formula & case & method & Seebeck coefficient at 900 K and a carrier concentration of 1e+21 cm⁻³ [uV/K] \\
\hline
defect spinel Zn$_{2}$Ti$_{3}$O$_{8}$ & conduction electrons & HSE06 + SOC & -85 \\